magnesium- and zirconium-codoped wurtzite AlN, with 8.33% and 8.33% of cation sites occupied, respectively (film orientation (0001), -2% biaxial strain, single quasi-random Al40Mg4Zr4N48 supercell, lowest unconstrained path located for switching 48 formula units) was studied in r²SCAN+rVV10, where its transition-state volume per cation equals 21.67 Å3, its c/a ratio at the saddle point equals 1.663 and its calculated band-gap energy (at the transition state) equals 2.62 eV.
The recoil ejection of SiO from the surface of bare β-Si3N4(10-10) after 2 N → 3 O substitution at 0.8 nm⁻² (outward kick normal to the surface on all of SiO including shared ligands, 3 Si-N and 1 O-Si bonds to the surface, Si 1.21 Å below the highest atom, A = 1.32 nm², T = 0 K) was studied in r²SCAN+rVV10 on r²SCAN geometries (remark: not checked against measurements), where its unrelaxed removal energy of neutral SiO (all atoms fixed) equals 12.23 eV.
Within PBEsol on HSE06 geometries, the vacancy–zinc complex (V_As–Zn_Ga) in zinc-blende gallium monoarsenide (F-43m) (charge +1, spin 1/2, about Cs symmetry, nucleus: Ga with 3 As at 2.40 to 2.41 Å, 4.24 Å from the atom with the most spin, mean of 2 alike) (remark: this charge is never the stable one) is found to have an atomic spin population (Voronoi partitioning) of 0.104 electrons.
The vacancy–aluminum complex (V_O–Al_Si) in zircon-type ZrSiO4 (charge +1, atom: Zr with 7 O at 2.02 to 2.28 Å, 2.3 Å from the defect) was studied in r2SCAN, where its ground-state Bader charge of Zr equals 2.71 e and its change in Zr Bader charge relative to the perfect crystal equals -0.04 e.
Within BEEF-vdW on rev-vdW-DF2 geometries, an ordered monolayer of the phosphonic acid C12H27O3P (R-PO(OH)2 → RPO3* + H2, R = dodecyl) on bare Rh(111) (4.6 molecules per nm², 2 per cell) (remark: this kind of calculation missed its lab check; such changes were mostly too negative) is found to have a coating-induced work function change of -0.88 eV.
The reaction O-Sn(iPr)(NMe2)2* + H2O → O-Sn(iPr)(NMe2)(OH)* + HNMe2 (co-reactant's ligand exchange; following O-H* + Sn(iPr)(NMe2)3 → O-Sn(iPr)(NMe2)2* + HNMe2; the grafted Sn is bonded to one O of the surface) on hydroxylated rutile SnO2(110), with 4.7 terminal OH and 4.7 bridging OH per nm² (1.29 nm² cell) was studied in r²SCAN+rVV10 (remark: other bonds change too; sensitive to the slab's thickness), where its change in zero-point energy from the separated reactants to the separated products equals 0.09 eV.
Within DD-PBE0 on HSE06 geometries, the silicon–scandium complex (Si_Hf–Sc_Hf) in o-hafnium(IV) oxide (Pca21) (charge 0, spin 1/2, about C1 symmetry, nucleus: Hf with 7 O at 2.05 to 2.37 Å, 3.57 Å from the atom with the most spin) (remark: a lower, rearranged state exists; the electron may be partly the host's own) is found to have an atomic spin population (Voronoi partitioning) of -0.001 electrons.
Within HSE06 on r²SCAN+rVV10 geometries, the P21/c monoclinic phase of HfO2 with Ce dopants occupying 12.5% of cation sites (in-plane lattice fixed to the polar phase's (001) plane at -2% biaxial strain, most stable orientation of this phase, one Hf28Ce4O64 special quasirandom structure) (remark: not checked against measurements; the monoclinic phase is strongly distorted) is found to have a calculated band-gap energy (counting any defect levels) of 4.18 eV.
Within rev-vdW-DF2, Mo(NH3)P(PF3)2 on Mo/N-terminated β-Mo2N(001) (remark: this method missed its lab check) is found to have a ΔE_f (vs. Mo(s), HF(g), PH3(g), NH3(g), H2(g)) of -8.14 eV.
Within RPBE on rescaled r²SCAN geometries, cleavage on the (001) plane of ZrSi2 (Cmcm) (C49 structure, axes c < a < b, cut between atomic planes 1.83 Å apart, with Zr and Si outermost on both sides) (remark: not checked against measurements) is found to have a work of cleavage into two relaxed (1×1) surfaces of 2.62 J/m2, an ideal work of separation W_sep to create two unrelaxed surfaces of 2.96 J/m2 and a critical stress σ_c for rigid cleavage, estimated at the r²SCAN peak-stress opening of 26.9 GPa.
Within HSE06, a molybdenum atom occupying a zinc lattice site (Mo_Zn) in ordered Mg0.125Zn0.875Se (F-43m) (ordered-alloy cell, site 4b, Se coordination number 4, mean interatomic distance to these Se atoms 2.47 Å) (remark: less sure for a partly filled d or f shell; the host's gap may be too narrow) is found to have a charge-state transition level (+2/+1) referenced to the VBM of 0.86 eV and a charge-state transition level (+2/+1) under the CBM of 1.64 eV.
Within HSE06 on r²SCAN geometries, 3C-SiC (space group F-43m) doped with 1.5×10²¹ cm⁻³ V occupying 3.12% of the Si sites (periodic doping, neutral charge state, lattice vectors held at pristine r2SCAN values, -42m symmetry at the dopant, SOC off) (remark: not checked against measurements; another form is close in energy, and other methods may prefer it) is found to have a ratio of doped to pristine conduction band velocity where E_F would lie with one electron per dopant, corrected for the array's zone folding of 0.80, a spectral weight of the unfolded conduction band at the hypothetical E_F for n = N_dopant of 71 %, a V character of the conduction band at the Fermi level corresponding to one electron per dopant of 30 % and a host CB weight on the substitution site before doping (at E_F for one electron per dopant) of 2.2 %.
The removal of one surface atom as SiF3(g) on 4H-SiC(000-1) with one H per top C atom, after an uptake of 3.1 HF nm⁻² (surface unit cell of 0.98 nm²) was studied in HSE06//r²SCAN+rVV10 (remark: not checked against measurements; a rebuilt layer, which a real surface needn't reach; an upper bound; on the hexagonally stacked one of this polytype's two terraces), where its lowest removal energy found among the sites, with any ligands supplied by the surface equals 3.88 eV.
Within r²SCAN on HSE06 geometries, Tc on Zr's site in monoclinic ZrO2 (P21/c) (charge -1, spin 1, about C1 symmetry, nucleus: Zr with 7 O at 2.05 to 2.27 Å, 3.18 Å from the atom with the most spin) (remark: hardly checked against measurements for such a metal; the isotropic part lacks core polarization; in a test radical the isotropic part was over 25% off the all-electron value) is found to have a ⁹¹Zr dipolar hyperfine term T (A∥ = a_iso + 2T) of -0.42 MHz.
thermal atomic layer deposition of ScSi on the Sc/Si-terminated ScSi(010) surface (axes c < a < b) using ScBr3 followed by SiH3N(CH3)2 (doses: 10 Pa for 2 s then 100 Pa for 10 s, with 5 s purges) was studied in a mean-field microkinetic model on RPBE//rev-vdW-DF2 (worse than guessing on published processes) (remark: this model missed its lab check; the model has no silicide that is richer in Si; no growth of ScSi; that may be false, as this functional puts deposition too far uphill), where its net growth per cycle of scandium at a deposition temperature of 100 °C equals 0.00 atoms/nm², its net growth per cycle of scandium at a deposition temperature of 200 °C equals 0.00 atoms/nm², its net growth per cycle of scandium at a deposition temperature of 300 °C equals 0.00 atoms/nm² and its net growth per cycle of scandium at a deposition temperature of 400 °C equals 0.00 atoms/nm².
S on Ge's site next to Sn on Ge's site in diamond-cubic Ge (Fd-3m) (net spin 0 μB at charge +2 and 1 μB at charge +1) was studied in HISS (remark: such barriers missed their lab check, and real ones can be far lower), where its Marcus electron-capture barrier, q = +2 equals 1.54 eV, its classical hole trapping barrier from configuration-coordinate potential energy curves, defect charge +1 before capture equals 1.18 eV and its activation barrier for capture of a hole at charge +1, Marcus model equals 1.60 eV.
Within PBEsol ΔSCF on r²SCAN+rVV10 geometries, an F atom (bonded to C; one of 6 alike) of intact adsorbed hexafluoroacetylacetone (enol) on clean Si-Co-Si trilayer-terminated CoSi2(111) (surface coverage 0.91 nm⁻²) (remark: not checked against measurements) is found to have a core-level F 1s binding-energy shift (relative to F bonded to C in gaseous Hhfac, a mean over 6 such atoms, after adding the adsorbate-free surface's work function) of -2.13 eV.
Within LAK on r²SCAN geometries, a Zn atom (bonded to 4 O at 1.91 to 2.03 Å) in Ga-Zn-O in the amorphous phase (Ga:Zn at. ratio 1:5) (defect-free, melt-quenched sample 7) (remark: such values missed their lab check; a learned potential made the glass) is found to have a ⁶⁷Zn quadrupolar coupling constant C_Q of -18.0 MHz.
A scandium atom occupying a gallium lattice site (Sc_Ga) in CuAu-I ordered In0.5Ga0.5As (P-4m2) (In and Ga in alternate (001) planes (the real alloy is mostly random), charge 0, atom: Ga with 4 As at 2.45 to 2.48 Å, 4.2 Å from the defect) was studied in r²SCAN ΔSCF (remark: such values missed their lab check, which had only other elements; one k-point can split like atoms by about 0.3 eV), where its Ga 2p core-level binding energy shift from the defect-free crystal equals -0.02 eV, its initial-state contribution to the Ga 2p core-level shift relative to the perfect crystal equals -0.02 eV and its screening contribution to the Ga 2p binding-energy shift with respect to the pristine crystal equals 0.00 eV.
Within LC-ωPBE-D3(BJ)/SMD//B3LYP-D4, the wet-etch step in which aqueous HF2⁻ breaks the Ti-O bond of the TiO2 cluster model TiF3-OTi(OH)3 (1 M etchant, 3 more waters treated explicitly, bond from the metal to the incoming group forms first) (remark: this method missed its lab check; includes the metal's uptake of water; the metal may hold too few waters; forms with a further bridge, which can be much lower, were left out) is found to have a free energy of intermediate 3 with respect to the isolated reactants at 25 °C (bond not yet cleaved, metal bearing a new group other than water) of -77.6 kJ/mol.
Within HSE06 on r²SCAN geometries, an O atom (bonded to 1 In and 2 Ga; to 1 In, 2 Ga and 1 Zn without the defect; 1.79 Å from the defect) at interstitial H (charge +1; as a hydroxyl; nearest metals Zn at 2.3 Å, Zn at 2.4 Å, Ga at 2.8 Å, Zn at 3.1 Å and Ga at 3.2 Å) in amorphous phase of In-Ga-Zn-O with 1:1:2 cation stoichiometry (remark: such values missed their lab check; a learned potential made the glass; the sign means little, as η is near 1) is found to have a ¹⁷O quadrupolar coupling constant C_Q of -2.87 MHz.
gaseous Ti2(thd)2(OiPr)6 in the saturated vapor over solid Ti2(thd)2(OiPr)6 (molecular crystal, space group P-1, 1 formula unit per primitive cell, hypothetical packing copied from the Hf analogue, an ordered model of a disordered crystal) was studied in rev-vdW-DF2 (remark: this method missed its lab check on differences between like compounds; melting and decomposition are ignored; this method overstates metal-organics' vapor pressures, on average over tenfold; a very soft mode may overstate the entropy and pressure; this functional's sublimation energies depend on the pseudopotentials), where its molar fraction at a saturation vapour pressure of 1 Torr equals 6.9e-06.
An O atom (bonded to 1 In and 2 Ga; 3.67 Å from the defect) at interstitial H (charge +1; as a hydroxyl; nearest metals Ga at 2.5 Å, In at 2.7 Å, In at 2.8 Å, Ga at 3.1 Å and In at 3.1 Å) in In-Ga-O in the amorphous phase (In:Ga at. ratio 2:1) was studied in r2SCAN (remark: such values missed their lab check; a learned potential made the glass; includes a lasting rearrangement of the glass), where its ¹⁷O quadrupolar coupling constant C_Q equals -4.65 MHz and its η (EFG) equals 0.63.
A Ga atom (bonded to 4 O; 3.61 Å from the defect) at an O vacancy with one H 3.8 Å away (charge -1; as H on metal; the missing O was bonded to 2 Ga and 1 Zn; the metals nearest to the vacant site are Zn at 1.7 Å, Ga at 1.8 Å, Zn at 2.1 Å, Zn at 2.4 Å and Zn at 2.8 Å) in Ga-Zn-O in the amorphous phase (Ga:Zn at. ratio 1:2) was studied in r2SCAN (remark: not checked against measurements; a learned potential made the glass; metals trap two of the electrons, and in HSE06 such forms are almost never as stable as charge +1; without the cell's charged background, about 0.2 eV higher per unit of positive charge; with the core hole its sign may differ), where its Ga 1s BE shift (initial state only) vs. mean Ga BE of the defect-free film equals -0.36 eV and its Ga 1s binding energy shift in the initial-state approximation, relative to the same atom without the defect equals -0.62 eV.
Within r²SCAN+rVV10, the reaction In-O + H2 → In-H + H-O of one molecule with one In-O bond in In2O3 with an amorphous structure (one scissile bond of 2.11 Å picked for a low-energy TS, attacked In centre bearing 5 O, departing O bearing 4 In at 105°, 109° and 121° to the scissile bond) (remark: this method missed its lab check on reaction energies; a learned potential made the glass; other bonds change too; the search is unsure in glasses with a metal; reducing the cations instead may be far more favourable; the molecule falls apart with no barrier; the attacked bond doesn't fully break) is found to have a reaction Gibbs energy at 25 °C and 1 bar partial pressure of each gas of 0.26 eV, a reaction Gibbs energy at 400 °C and 1 bar partial pressure of each gas of 0.76 eV and a reaction Gibbs energy at 900 °C and 1 bar partial pressure of each gas of 1.43 eV.
Y-Ta co-doped Pbcn HfO2 (6.25 cat.% Y, 6.25 cat.% Ta) (in-plane lattice fixed to the polar phase's (001) plane at 0% biaxial strain, most stable orientation of this phase, one Hf28Y2Ta2O64 special quasirandom structure) was studied in r²SCAN+rVV10 (remark: not checked against measurements), where its ΔE relative to the polar Pca2_1 film equals 77.1 meV per formula unit.
Within r²SCAN+rVV10, polar orthorhombic (Pca21) HfO2 with Gd on 12.5% of the cation sites and F on 6.25% of the anion sites (stress-free, one quasi-random Hf28Gd4O60F4 cell, single domain, axis 1 the long one and 3 along the polarization as counted from fluorite) (remark: not checked against measurements) is found to have an elastic modulus C11 of 384 GPa, an elastic modulus C22 of 384 GPa, an elastic modulus C33 of 378 GPa, an elastic modulus C23 of 134 GPa, an elastic modulus C13 of 124 GPa and an elastic modulus C12 of 153 GPa.
Within HSE06, the silicon–hafnium complex (Si_Al–Hf_Al) in w-aluminium nitride (charge +1, spin 1/2, about C1 symmetry, nucleus: Hf with 5 N at 2.02 to 2.76 Å, part of the defect and with the most spin) (remark: hardly checked against measurements for such a metal; sensitive to the k-mesh; rough, as it's sensitive to the k-mesh; the orbital term is left out, and may be large; the isotropic part lacks core polarization) is found to have a ¹⁷⁷Hf A-tensor eigenvalue of smallest magnitude of 6.08 MHz, a ¹⁷⁷Hf A-tensor eigenvalue of intermediate magnitude of -10.5 MHz and a principal component of A(¹⁷⁷Hf) with the largest absolute value of 18.9 MHz.
One oxygen atom captured by a single vacancy in rhenium (Re) (P63/mmc) was studied in PBEsol on rescaled r²SCAN geometries (remark: not checked against measurements), where its log10 of the vacancy-to-host-atom ratio at which half of the oxygen is trapped at 100 °C equals -31.4, its log10 of the vacancy-to-host-atom ratio at which half of the oxygen is trapped at 400 °C equals -17.6 and its log10 of the vacancy-to-host-atom ratio at which half of the oxygen is trapped at 800 °C equals -11.2.
Rh on In's site in ZnInGaO4 (R3m) (ordered model, neutral, 1e20 defects/cm³, averaged over directions) was studied in HSE06 (partly with r²SCAN force constants) + T-matrix and Boltzmann transport (remark: the same calculation in r2SCAN missed its lab check; the real, disordered material conducts heat much less well), where its κ_L (300 K, boundary MFP 20 nm) equals 5.59 W/m-K, its κ_L (300 K, boundary MFP 100 nm) equals 10.0 W/m-K and its κ_L (300 K, boundary MFP 1000 nm) equals 16.8 W/m-K.
a 4-layer MoS2 slab with stacking order AbA BcB CaC AbA (stacking listed bottom to top, anions in uppercase) was studied in rev-vdW-DF2 (remark: not checked against measurements; this method probably binds layers somewhat too strongly), where its E_b per interface equals 22.66 meV Å⁻².
the reaction Ni(CH2CHCH2)(Cp)* → Ni(CH2CCH2)(Cp)* + H* on Ni-terminated δ-Ni2Si(100) (axes b < a < c) precovered with 4.8 I per nm² (1.05 nm² surface supercell) was studied in optB88-vdW//rev-vdW-DF2 (remark: the same calculation in rev-vdW-DF2 missed its lab check on clean surfaces' barriers; the barrier may be too high, as the path starts above the reactants' lowest state; the layer rearranges into a higher form than its reference, and a lower one may exist; a lower path may have been missed; any barrier to entering the layer is left out), where its energy of the activated complex relative to the reactant in the gas phase equals 0.21 eV.